Hg1 S6 Zn5 (space group P3m1), neutral sulfur interstitial (S_i), 48-atom supercell by vdW-DF-C09 => theoretical maximum bandgap in the neighbourhood of the Fermi energy 1.479 eV, theoretical ε(lowest unoccupied) − ε(highest occupied) 1.479 eV
Ag1 F8 Ga1 Ni2 (space group Cmmm), neutral missing fluorine atom (v_F) (2-fold site), 24 atoms per supercell, pure elements as reference by DFT (LDA) (remark: doubtful: it includes the strain energy of another functional's geometry) => E_f 4.2 eV
HfAu4Ga (space group Cmmm), (100) surface, 7.3 Å film by DFT-r2SCAN => nearest-neighbor distance averaged over all atoms 2.821 Å, geometric slab thickness excluding atomic radii 5.113 Å, shortest interatomic distance 2.753 Å
Pt3Cu2Al3 (space group P4mm), neutral Cu-on-Al antisite (next to 6 Al, 4 Cu and 2 Pt), 32-atom cell by r2SCAN+SOC => electronic DOS in a window of about ±0.4 eV centered on the Fermi energy 0.339 states/eV per atom
As2 Ga1 Ni7 (space group I4/mmm), arsenic-site aluminum (Al_As), site fraction 1/10 by DFT-r2SCAN => electronic DOS in a window of about ±0.4 eV centered on the Fermi energy 0.568 states/eV per atom
Al4 Ni1 Rh2(0001) surface (space group R-3m), film 6.7 angstroms in thickness by DFT-HSE06 (remark: doubtful: it includes the strain energy of another functional's geometry) => γ_surf 1.7 J/m^2
In2 Ir1(101) surface (space group I4/mcm), film 8.5 angstroms in thickness by HSE03+SOC => electronic DOS in a window of about ±0.2 eV centered on the Fermi energy 0.511 states/eV per atom
Pd4 Sb4 Ti2 Zr1 (space group I-42m) by DFT-PBEsol => formation energy referenced to the I-42m phases of Zr3Pd4Sb4 and Ti3Pd4Sb4 8.969 meV atom⁻¹
Hf6 N8 Sc1 (space group Fm-3m), neutral missing hafnium atom (v_Hf), 30-atom supercell by HSE12s => electronic DOS in a window of about ±0.4 eV centered on the Fermi energy 0.077 states/eV per atom
Al3 As1 Ga1 N3 (space group Pm) by WC => electronic DOS in a window of about ±0.4 eV centered on the Fermi energy 0.059 states/eV per atom
Ir1 O14 Rh1 Y6 (space group C2) by mBEEF (remark: doubtful: it includes the strain energy of another functional's geometry) => ΔEf -2.9 eV atom⁻¹
Au8Zn2Sn (space group C2/m) by DFT-PBEsol => θD from elastic constants 163.7 K